Computed values

wurtzite ZnO (P63mc), C on O's site, net spin 0 μB at charge +4 and 1 μB at charge +3; r²SCAN (remark: the same atoms are lower as another defect; one charge is never the lowest (negative U); an unsure charge correction; from an extrapolated curve; such values missed their lab check); relaxation energy (charge +3, from the geometry of charge +4) 1.00 eV; Huang Rhys factor (charge +3, from the geometry of charge +4) 55